compound; space group; method; remark; formation energy referenced to the R3m phases of Sn₃Ge₃Pb₂ and Sn₃C₃Pb₂ [meV atom⁻¹]
Sn₃Ge₂CPb₂; R3m, No. 160; PET-MAD-S 1.6 (machine-learned potential); doubtful: the cell and its end members may not have kept one structure; 140.4